Simulation summary

According to r²SCAN+rVV10, MnCrS4 (space group C2/m) has an unscreened plasma energy of the conduction electrons of 2.60 eV, a minimum unscreened ħω_p over polarizations of 2.20 eV, a first (lowest) plasmon energy of 7.02 eV, a solar absorptivity of the opaque material of 61 %, a visible light transmittance of a 10 nm film of 42 % and a hyperbolic bandwidth of 0.00 eV.
At the r2SCAN level, hexagonal V₄SiC₂S (space group #187) shows an ωp of 3.85 eV, an RMS Fermi velocity of 3.35 ×10⁵ m/s, a ρ·λ of 12.2 ×10⁻¹⁶ Ω m², a lowest plasma frequency ωp of 3.55 eV, a largest principal plasma frequency of 3.98 eV and a product of bulk resistivity and mean free path (ρ0λ) along the optimal axis of 11.0 ×10⁻¹⁶ Ω m².
At the r2SCAN level, orthorhombic NiPdGe₂ (space group #31) shows a Ge 4p orbital occupancy per atom of 2.7 and a centroid of the occupied Ge 4p PDOS (EF = 0) of -4.02 eV.
According to r²SCAN+rVV10, monoclinic AgPbSn₂Br₈ (space group #10) has a nearest-neighbour bond length d(Ag–Br) of 2.73 Å, a nearest-neighbour bond length d(Sn–Br) of 2.83 Å and a nearest-neighbour bond length d(Pb–Br) of 2.97 Å.